Simulation summary

We ran r2SCAN meta-GGA on wurtzite ZnO doped with 8.33% Ca on the cation sites ((0001)-oriented film at -1% biaxial strain, single Zn<sub>44</sub>Ca<sub>4</sub>O<sub>48</sub> special quasirandom structure) (remark: not checked against measurements) and found that its lattice constant a is 3.249 Å and its lattice constant c is 5.285 Å.
When anatase TiO2 with 1 Ca for Ti and 1 O vacancy in 8 formula units (lowest arrangement found, stress-free, space group Cm, the ideal anatase cell's axes a ≤ b) is calculated with DFT (PBEsol) (remark: not checked against measurements; the anatase cell is probably only metastable), the lattice constant a is 3.762 Å, the lattice constant b is 3.821 Å, the lattice constant c is 10.061 Å, the volume per formula unit is 36.16 Å³ and the largest deviation of a cell angle from 90° is 0.3 degrees.
When wurtzite Al0.75Sc0.25N with Zr on 6.25% of the cation sites and compensating vacancies on 2.08% of the cation sites (stress-free, one quasi-random Al32Sc12Zr3N48 cell) is calculated with DFT-LDA (remark: not checked against measurements), the lattice constant a is 3.260 Å and the lattice constant c is 4.858 Å.
We ran r2SCAN meta-GGA on cation-deficient wurtzite Zn<sub>0.67</sub>Mg<sub>0.33</sub>O with 2.08% of cation sites vacant to compensate Y on 4.17% of cation sites (zero pressure, one Zn<sub>29</sub>Mg<sub>16</sub>Y<sub>2</sub>O<sub>48</sub> SQS) (remark: not checked against measurements) and found that its lattice constant a is 3.292 Å and its lattice constant c is 5.103 Å.
We ran HSE06 hybrid DFT on w-GaN:(Be,O) with Be substituting 4.17% of cations and O substituting 4.17% of anions (zero pressure, one Ga<sub>46</sub>Be<sub>2</sub>N<sub>46</sub>O<sub>2</sub> SQS) (remark: not checked against measurements) and found that its lattice constant a is 3.175 Å and its lattice constant c is 5.150 Å.
We ran r²SCAN+rVV10 on layered hexagonal phase of GaN with an ytterbium cation fraction of 16.7%, constrained to stay flat (zero pressure, one Ga<sub>40</sub>Yb<sub>8</sub>N<sub>48</sub> SQS) (remark: not checked against measurements) and found that its lattice constant a is 3.409 Å and its lattice constant c is 4.696 Å.
When Sm-doped polar orthorhombic Hf<sub>0.5</sub>Zr<sub>0.5</sub>O<sub>2</sub> (Pca2₁) with Sm on 12.5% of cation sites and charge-compensating vacancies on 3.12% of O sites (zero pressure, one Hf<sub>14</sub>Zr<sub>14</sub>Sm<sub>4</sub>O<sub>62</sub> SQS) is calculated with DFT (PBEsol) (remark: not checked against measurements; the polar phase is strongly distorted), the lattice constant a is 5.218 Å, the lattice constant b is 5.102 Å and the lattice constant c is 5.136 Å.
We ran DFT-LDA on wurtzite-type GaN with strontium substituted on 4.17% and tin on 4.17% of the cation sites (zero pressure, one Ga<sub>44</sub>Sr<sub>2</sub>Sn<sub>2</sub>N<sub>48</sub> SQS) (remark: not checked against measurements) and found that its lattice constant a is 3.197 Å and its lattice constant c is 5.196 Å.
When an anatase TiO<sub>2</sub> supercell of 16 formula units with 1 Ti replaced by Mg and 2 H added interstitially (most favorable arrangement found, P1 symmetry, no external stress, a ≤ b in the ideal anatase frame) is calculated with DFT (PBEsol) (remark: not checked against measurements), the lattice constant a is 3.766 Å, the lattice constant b is 3.772 Å, the lattice constant c is 9.613 Å, the volume per formula unit is 34.14 Å³ and the largest deviation of a cell angle from 90° is 0.2 degrees.
When B-doped zinc-blende Al<sub>0.67</sub>Sc<sub>0.33</sub>N (8.33% of cations replaced) (zero pressure, one Al<sub>28</sub>Sc<sub>16</sub>B<sub>4</sub>N<sub>48</sub> SQS) is calculated with r2SCAN meta-GGA (remark: not checked against measurements), the lattice constant a is 4.498 Å.
When Rh<sub>2</sub>CaGe<sub>2</sub> (space group I4/mmm) is calculated with r2SCAN meta-GGA, the lattice constant a is 4.142 Å and the lattice constant c is 10.409 Å.
When wurtzite GaN doped with 50% Sc on the cation sites ((0001)-oriented film at +3% biaxial strain, single Ga<sub>24</sub>Sc<sub>24</sub>N<sub>48</sub> special quasirandom structure) is calculated with DFT-LDA (remark: not checked against measurements), the lattice constant a is 3.459 Å and the lattice constant c is 4.708 Å.